Computed values

Formula, Theory, Shortest adsorbate-surface Si-Si bond length [Å], d_Si–H of the adsorbed species [Å], d(Si–Si) in the adsorbate [Å]
SiH3SiHSiH3 on Si-terminated tetragonal MoSi2(112), rev-vdW-DF2, 2.35, 1.50, 2.35